Computed values

Compound, Symmetry, System, Method, Isotropic surface stress f (tensile positive) [N/m]
(100)-oriented LaPt2Ge2 surface, P4/nmm, terminated by LaPt2Ge2 over LaPt2Ge2, r2SCAN meta-GGA, 2.3